First-principles data

Task: estimate the PBE result for Cu substituting for Co in delafossite PdCoO2 (space group R-3m) (1 in 7).
Answer: lattice constant a 2.879 Å, lattice constant c 17.86 Å, mean distance from the doped site to its 6 nearest neighbours 1.993 Å and change in volume per atom 1.290 %

Q: What does PBE give for Na_Ti in titanium trialuminide (TiAl3) (space group C2/m, No. 12) (1/8 substitution)?
A: The lattice constant a is 5.556 Å, the lattice constant b is 5.552 Å, the lattice constant c is 8.807 Å, the mean distance from the doped site to its 12 nearest neighbours is 2.889 Å and the change in volume per atom is 1.811 %.

Q: What does PBEsol give for Cu_Pb in a sheet of PbSn3O4 (1/4 substitution)?
A: The lattice constant a is 5.378 Å, the height between the outermost atoms is 2.822 Å, the mean distance from the doped site to its 4 nearest neighbours is 1.925 Å and the change in area per atom is -0.936 %.

Q: What does PBE+D3(BJ) give for As_S (site 2 of 3) in Hf4S7Se (space group P3m1, No. 156) (1/21 substitution)?
A: The lattice constant a is 7.241 Å, the lattice constant c is 5.775 Å, the mean distance from the doped site to its 3 nearest neighbours is 2.642 Å and the change in volume per atom is -0.800 %.